Computed values

compound; space group; method; modulus of elasticity in shear [GPa]; Young's modulus [GPa]; Poisson's ratio; D_calc [g cm⁻³]; incompressibility K [GPa]; universal anisotropy index (5G_V/GR + KV/KR − 6)
ordered V3Ge0.5Si0.5; No. 200; r²SCAN; 84.4; 222; 0.32; 6.48; 201; 0.13
Mg3NiPd2Ga3; P-62m; r²SCAN; 38.6; 102; 0.33; 6.53; 94.2; 1.0
TlCu4S3; No. 123; r²SCAN; 18.0; 48.7; 0.35; 6.58; 55.7; 0.60
Sc3CoCu; No. 69; r²SCAN; 23.2; 63.6; 0.37; 4.77; 81.7; 2.0
Co28Ni; No. 217; r²SCAN; 69.6; 189; 0.36; 9.01; 218; 0.52
LuPtAl; No. 62; r²SCAN; 43.7; 118; 0.35; 11.7; 130; 0.94
HfCo3B2; No. 191; r²SCAN; 176; 435; 0.23; 10.4; 273; 0.06
SrCdBiH; P4/nmm; r²SCAN; 20.3; 51.3; 0.26; 7.01; 34.7; 0.72
SrBiAs; P21/m; r2SCAN+rVV10; 21.8; 55.0; 0.26; 6.83; 36.2; 0.97
ordered Hf0.25Zr0.75N; No. 221; r²SCAN; 161; 403; 0.25; 8.84; 269; 0.41
CrPd5S; No. 123; r²SCAN; 47.0; 128; 0.36; 9.63; 157; 0.46
MnGe(SO4)3; No. 161; r2SCAN+U; 32.4; 83.7; 0.29; 3.16; 53.1; 3.0